First-principles data

Compound	Symmetry	System	Method	Remark	Result
BiLaCaO<sub>2</sub>F<sub>4</sub>	I4mm	(103) surface	r2SCAN	-	surface energy γ 0.6 J/m²
Sn<sub>2</sub>Ca<sub>5</sub>	Cccm	-	r2SCAN	-	V/N 32 A^3/atom
Hf<sub>30</sub>AuSbC<sub>15</sub>TeBr<sub>28</sub>	Cm	-	r2SCAN	-	calculated density 7.53 g cm⁻³; E<sub>compound</sub> − E<sub>competing</sub> phases 34 meV/atom; E<sub>coh</sub> per atom 5.90 eV per atom; DOS at E<sub>F</sub> 0.10 per eV per atom
Nb<sub>3</sub>Bi<sub>2</sub>BaKO<sub>12</sub>	Cm	-	r2SCAN	-	total magnetic moment per atom 0.0 Bohr magnetons per atom
CsCoGa₄Sb₂	P4/mmm	-	r2SCAN	-	formation energy -0.2 eV per atom
Sn<sub>3</sub>Pt<sub>4</sub>Tb<sub>6</sub>	I4/mcm	-	r2SCAN	4f moments left out	largest atomic magnetic moment 0.05 μB; μ<sub>0M</sub> 0.04 T; Fermi-level spin polarization magnitude 5 %
HfTe2	P-3m1	-	optB86b-vdW	-	calculated E<sub>g</sub> 0.0 eV
Ga<sub>3</sub>Ti<sub>12</sub>KC<sub>6</sub>O<sub>6</sub>	P-62m	-	r2SCAN	-	formation energy -1.7 eV per atom
Ir<sub>2</sub>O<sub>3</sub>	R-3c	-	HSE06	-	calculated E<sub>g</sub> 2.7 eV
Hg<sub>6</sub>Zr<sub>13</sub>N<sub>8</sub>	R-3m	(0001) surface	r2SCAN	-	r2SCAN molecular adsorption energy of H<sub>2</sub>O -0.26 eV
C<sub>11</sub>SF<sub>24</sub>	P1	-	rev-vdW-DF2	-	total magnetic moment per atom 0.0 Bohr magnetons per atom
CoBaSi	P4/nmm	-	r2SCAN	-	formation energy -0.4 eV per atom